Calculated properties

Crystal	Space group	Theory	Formation energy [eV atom⁻¹]
HgPtF6	#148	DFT (r2SCAN)	-1.57
NiNbAs	#189	SevenNet-0 (machine-learned potential)	-0.48